r2SCAN run on Pd3Pt5P in Cmcm finished: ΔHf = -0.21 eV/atom
r²SCAN+rVV10 run on lutetium silver telluride (LuAgTe2) in R-3m finished: ΔHf = -0.94 eV/atom
r2SCAN run on lithium nickel fluoride (Li2NiF4) in I4/mmm finished: ΔHf = -2.74 eV/atom
vdW-DF-cx run on intermetallic Sr2Ag in I4/mmm finished: ΔHf = -0.18 eV/atom
PBEsol run on OsSiS in Pmn2_1 finished: ΔHf = -0.44 eV/atom
r2SCAN run on intermetallic LiNbPtZn in F-43m finished: ΔHf = -0.52 eV/atom
r2SCAN run on La3ScAl2H18 in P-3 finished: ΔHf = -0.42 eV/atom
PBEsol run on intermetallic SrYTl2 in Fm-3m finished: ΔHf = -0.41 eV/atom
r2SCAN run on lithium manganese nitride (LiMnN2) in P6_3/mmc finished: ΔHf = -0.36 eV/atom
PBEsol run on RaSr3 in Pm-3m finished: ΔHf = 0.02 eV/atom
r2SCAN run on TiMoSi in P-62m finished: ΔHf = -0.60 eV/atom
HSE06 run on KClO3 phase I finished: ΔHf = -0.69 eV/atom; vs experiment: formation enthalpy = -93.5 kcal/mol (monoclinic, 298 K)
r2SCAN run on potassium oxide (K2O) in Pnma finished: ΔHf = -1.14 eV/atom; vs experiment: K2O (cubic, Fm-3m): formation enthalpy = -1.25 eV/atom
r2SCAN run on Li2WO4 in P2/c finished: ΔHf = -2.40 eV/atom; vs experiment: Li2WO4 (R-3): formation enthalpy = -1603 kJ/mol, or -2.373 eV/atom
r2SCAN run on intermetallic AcNi2 in Fd-3m finished: ΔHf = -0.07 eV/atom
r²SCAN+rVV10 run on magnesium palladium selenide (MgPdSe) in F-43m finished: ΔHf = -0.71 eV/atom